| formula | symmetry | system | theory | remark | result |
|---|---|---|---|---|---|
| α-Cu3V2O8 | P-1 | (001) surface, 18.2 Å film | GGA-PBEsol | doubtful | surface energy 0.41 J/m2 |
| Sc7Hf2 | P-31m, trigonal | - | PET-OMAD-S (machine-learned potential) | - | elastic constant C44 23.26 GPa; Poisson's ratio (Hill average) 0.298 |
| MoIr8(100) surface | I4/mmm, tetragonal | film thickness 16.3 Å | r²SCAN | - | density of states within about 0.2 eV of the Fermi level 0.884 states/eV per atom |
| CmSe2 | P4/nmm, tetragonal | point defect As_Se (8-fold site), sublattice concentration 1/16 | HSE | doubtful | net spin moment of the cell 55.16 μB |
| ordered Si0.5Ge0.5 | P2_1/m, monoclinic | neutral point defect V_Si (next to 2 Ge and 2 Si), supercell size: 48 atoms, chemical potential limit: Ge-rich | r²SCAN | - | defect formation energy 2.87 eV |
| Mg2Ir5GaB2 | P4/mbm, tetragonal | - | DFT-LDA | - | density of states within about 0.4 eV of the Fermi level 0.311 states/eV per atom |
| K2NiBr5 | I4mm | S substituting for Br (5-fold site), 1 in 20 | r²SCAN | - | lattice constant a 7.506 Å; lattice constant c 9.239 Å; mean distance from the doped site to its nearest neighbour 2.209 Å; change in volume per atom 0.745 % |
| ScAgP2Se6 | - | 2D sheet | TM | - | ionization energy 5.77 eV |
| triiron carbide | P6_322, hexagonal | - | HSE | - | density of states within about 0.4 eV of the Fermi level 0.363 states/eV per atom; spin polarisation near the Fermi level -63.88 %; largest spin moment on one atom 2.776 μB |
| CaW2B6 | Immm, orthorhombic | neutral point defect N_i, supercell size: 27 atoms, reference: pure elements | vdW-DF3-opt2 | doubtful: it includes the strain energy of another functional's geometry | defect formation energy 0.91 eV |
| Si3Ge2Sn | I-4m2 | neutral Sn vacancy, 30-atom cell, from the pure elements | GGA-PBEsol | - | defect formation energy 1.21 eV |
| LuCuO2(11-20) surface | R-3m, rhombohedral | film thickness 6.8 Å | HSE | - | mean distance to the nearest neighbour 1.890 Å; distance between the film's outermost nuclei 5.069 Å; shortest distance between two atoms 1.807 Å |
| monazite-type calcium sulphate | - | vanadium-on-S substitution, sublattice concentration 1/4 | HSE | - | lattice constant a 6.513 Å; lattice constant b 6.947 Å; lattice constant c 8.192 Å; mean distance from the doped site to its 4 nearest neighbours 1.705 Å; change in volume per atom 3.453 % |
| Pt6Ni5Si(010) surface | Cmmm, orthorhombic | film thickness 17.3 Å | r2SCAN+rVV10 | - | net moment 0.47 μB/atom |
| SrAg2Al5 | Immm, orthorhombic | point defect Au_Ag, sublattice concentration 1/8 | BEEF-vdW | - | density of states within about 0.4 eV of the Fermi level 0.300 states/eV per atom |
| Hg2ZnSe3 | P3m1 | neutral Se vacancy (next to 3 Hg and 1 Zn), 24-atom cell | DFT-LDA | - | calculated gap between filled and empty levels 0.000 eV |
| NbPt | P4/mmm | - | HSE | - | density of states within about 0.4 eV of the Fermi level 0.434 states/eV per atom |
| ordered HfTa0.5Nb0.5Ge | Immm, orthorhombic | point defect Sc_Hf, sublattice concentration 1/10 | HSE03 | - | density of states within about 0.4 eV of the Fermi level 0.435 states/eV per atom |
| Ag2CdSiSSe3 | Cm, monoclinic | - | HISS | - | calculated smallest direct gap 2.018 eV |
| Pd3NiSb8 | R-3, rhombohedral | - | SevenNet-0 (machine-learned potential) | - | shear modulus (Hill average) 11.53 GPa; Young's modulus (Hill average) 33.14 GPa; elastic constant C11 104.3 GPa; elastic constant C12 81.12 GPa; elastic constant C13 78.77 GPa; elastic constant C33 101.9 GPa |
| Hf2Ti3Si4 | P2_1/c, monoclinic | - | mBEEF | - | density of states within about 0.4 eV of the Fermi level 0.566 states/eV per atom |
| Zr2IrCo | R-3m, rhombohedral | neutral point defect V_Ir, 32-atom simulation cell | vdW-DF-cx | - | density of states within about 0.4 eV of the Fermi level 0.818 states/eV per atom; net spin moment of the cell 0.000 μB; largest spin moment on one atom 1.221 μB |
| Sr3Pd4Bi2Sb2 | P-3m1, trigonal | point defect In_Bi, sublattice concentration 1/8 | r2SCAN+rVV10 | - | density of states within about 0.4 eV of the Fermi level 0.326 states/eV per atom |
| CaRhIrSn2(100) surface | P4/nmm, tetragonal | film thickness 8.8 Å | vdW-DF3-opt1 | - | calculated band gap 0.00 eV |
| BaNiCu2(11-20) surface | R-3m, rhombohedral | film thickness 8.3 Å | HSE | doubtful | work function 2.72 eV |
| ordered YIn0.5Al0.5N2 | Pm, monoclinic | point defect Si_Al, sublattice concentration 1/4 | MACE-MPA-0 (machine-learned potential) | - | substitution energy 0.53 eV |
| Ca2SnO4 | Pbam | (100) surface, 11.5 Å film | GGA-PBEsol | - | electron affinity 3.79 eV |
| ordered GeS0.5Se0.5 | Cm, monoclinic | neutral point defect S_Se (site 2 of 4), 48-atom simulation cell | GGA-PBEsol | - | mean outward shift of the defect site's first shell of neighbours -0.049 Å; largest shift of a host atom 0.086 Å |
| ScPtPd6 | P4/mmm, tetragonal | neutral point defect Pd_Pt, supercell size: 32 atoms, reference: pure elements | PET-OMat-S (machine-learned potential) | - | defect formation energy 0.01 eV |
| La2Ir4ZnGe3 | P-4m2, tetragonal | neutral point defect V_La, 30-atom simulation cell | r²SCAN | - | mean outward shift of the defect site's first shell of neighbours -0.032 Å; largest shift of a host atom 0.136 Å |
| 1T-hafnium(IV) telluride | P-3m1, trigonal | 2D sheet, 3 ML | r2SCAN+D3(BJ) | - | cleavage energy 0.36 J/m2 |
| PtAu8Ag6 | R-3, rhombohedral | neutral point defect Ag_Au (next to 6 Ag and 7 Au), supercell size: 30 atoms, reference: pure elements | vdW-DF2 | doubtful: it includes the strain energy of another functional's geometry | defect formation energy -0.07 eV |